{"formula": "substrate-free HfO2 film with a thickness of 6 cation layers, cut parallel to the (100) plane of the polar Pca21 crystal", "case": "polar axis c, 1×2 cell, bare, doped with 1 Ta for Hf and 1 N for O per 51 Å² cell, dopants in the middle layers", "xc": "r²SCAN on r²SCAN+rVV10 geometries", "remark": "not checked against measurements; the doped film is only metastable", "doping energy with monoclinic TaON as Ta reservoir and monoclinic HfO2 as product phase [eV per Ta]": 0.511, "vacuum-level step change abs(ΔE_vac(doped) − ΔE_vac(undoped)) [eV]": 0.05}
{"formula": "T-phase (P42/nmc) ZrO2 (101) film with 6 layers of metal ions and vacuum on both sides", "case": "Ta/N codoped, 1 Ta for Zr and 1 N for O per 45 Å² cell, cation layer 2, clean, hkl relative to a 3.6 Å × 3.6 Å × 5.2 Å cell", "xc": "LDA on r²SCAN+rVV10 geometries", "remark": "not checked against measurements", "doping energy with monoclinic TaON as Ta reservoir and monoclinic ZrO2 as product phase [eV per Ta]": 0.678, "change in E_vac(dopant side) − E_vac(far side) due to doping [eV]": -0.76}
{"formula": "substrate-free Hf0.5Zr0.5O2 film with a thickness of 6 cation layers, cut parallel to the (100) plane of the polar Pca21 crystal", "case": "polar axis c, Hf and Zr in alternate planes, 1×2 cell, bare, doped with 1 Ta for Hf and 1 N for O per 51 Å² cell, dopants in the second cation layer at the face with the lower vacuum level before doping", "xc": "r²SCAN+rVV10", "remark": "not checked against measurements; the doped film is only metastable", "doping energy with monoclinic TaON as Ta reservoir and monoclinic HfO2 as product phase [eV per Ta]": 0.374, "doping-induced change in the work function difference between faces (initially higher vacuum-level face minus initially lower) [eV]": 0.07}